DFT results

trigonal FeCo6Pd in P3m1, trigonal by DFT-r2SCAN (remark: without LO-TO splitting) -> highest-frequency Γ mode without LO–TO splitting 320 cm⁻¹
rhombohedral Ba8RhAu4 in R-3m, rhombohedral, indium substituting for gold (InAu) (site 1 of 2), 1 out of 8 by SOGGA (remark: doubtful: it includes the strain energy of another functional's geometry) -> substitution energy 0.86 eV
orthorhombic CaGa2Al(001) surface in Pnma, orthorhombic, d_slab = 16.7 Å by DFT-PBEsol -> E_surf 0.95 J/m²
monoclinic GaAlInN3 in Cc, monoclinic by DFT-r2SCAN (remark: doubtful) -> hole eff. mass (directional harmonic avg.) 0.495 m_e
triclinic CoNiAl12 in P-1, triclinic by DFT-r2SCAN -> avg. distance from Co to its 10 NNs 2.507 Å
tetragonal Pd4Au3Al in I4/mmm, tetragonal, neutral gold vacancy (VAu) (next to 4 Al and 8 Pd), 32-atom host supercell by DFT-HSE06 -> electronic DOS in a window of about ±0.4 eV centered on the Fermi energy 0.215 states/eV per atom
rhombohedral Co3Al4(10-11) surface in R-3m, rhombohedral, d_slab = 3.4 Å by DFT-r2SCAN -> electronic DOS in a window of about ±0.2 eV centered on the Fermi energy 0.515 states/eV per atom, DOS spin polarization near E_F -40.98 %, largest on-site spin moment 1.210 μB
tetragonal NaMg2AlS4 in I-42m, tetragonal, neutral magnesium on the aluminum site (MgAl), 64-atom host supercell by BEEF-vdW -> theoretical max. energy gap near E_F 3.475 eV, theoretical energy gap between occupied and unoccupied states 0.000 eV